Compound	Space group	Method	Result
Ni4PtTi	F-43m, #216	DFT (r2SCAN)	on-site magnetic moment m_Ti -0.19 μ_B; on-site magnetic moment m_Ni 0.38 μ_B; on-site magnetic moment m_Pt 0.12 μ_B
CaLaCuFeO6	Pc	r2SCAN+U	on-site magnetic moment m_Cu -0.82 μ_B; on-site magnetic moment m_Fe 3.22 μ_B
CrRhGeO6	P42nm	r2SCAN+U	on-site magnetic moment m_Cr 2.00 μ_B; on-site magnetic moment m_Rh -0.56 μ_B
Ba4FeO10Ti2	Cmce, #64	r2SCAN+U	on-site magnetic moment m_Fe 1.84 μ_B
AcK2O4Sr	P2/m, #10	DFT (r2SCAN)	on-site magnetic moment m_Ac 0.07 μ_B
Fe6Si6Ti	P6/mmm, #191	DFT (r2SCAN)	on-site magnetic moment m_Ti 0.25 μ_B
FeMo2Ni3	P6_3/mmc, #194	DFT (r2SCAN)	on-site magnetic moment m_Mo 0.32 μ_B; on-site magnetic moment m_Fe 2.98 μ_B; on-site magnetic moment m_Ni 0.79 μ_B
GaO8Pt3	R-3m, #166	r2SCAN+rVV10	on-site magnetic moment m_Pt 0.11 μ_B
C2Ga2MoV3	P3m1, #156	DFT (r2SCAN)	on-site magnetic moment m_Mo 0.05 μ_B
Ca3FeMn7O24Sr5	Cm, #8	r2SCAN+U	on-site magnetic moment m_Fe 3.43 μ_B
NiPtRh3	C2/m, #12	DFT (r2SCAN)	on-site magnetic moment m_Ni 0.97 μ_B; on-site magnetic moment m_Pt 0.21 μ_B
MnNiRh14	P4/mmm	DFT (r2SCAN)	on-site magnetic moment m_Mn -3.67 μ_B; on-site magnetic moment m_Ni 0.95 μ_B
GeScY	P-62m, #189	DFT (r2SCAN)	on-site magnetic moment m_Y 0.40 μ_B; on-site magnetic moment m_Sc 0.60 μ_B
Pt3Rh	Pmmm, #47	DFT (r2SCAN)	on-site magnetic moment m_Rh 1.02 μ_B
Fe2O9Sr3Zr	P-3m1, #164	r2SCAN+U	on-site magnetic moment m_Fe 3.48 μ_B
Br6HgNpSr	P312, #149	r2SCAN+rVV10	on-site magnetic moment m_Hg -0.05 μ_B; on-site magnetic moment m_Np 3.05 μ_B; on-site magnetic moment m_Br -0.03 μ_B